First-principles data

Compound; System; Theory; Remark; Binding energy Eb of the carbon 1s level with respect to the vacuum level of the surface without adsorbates (calibrated to one measured line) [eV]
am-SiO2 with a surface OH concentration of 4.1 per nm²; "C atom (in a molecule with no bond to the surface; bonded to 2 C and 2 Co) of intact adsorbed dicobalt hexacarbonyl tert-butylacetylene, adsorption density 0.69 nm⁻²"; PBEsol ΔSCF on r2SCAN+rVV10 geometries; "its lab check passed, but had no case like this; one small patch, and a learned potential made the glass; the surface is metastable, as it has a lower form"; 289.91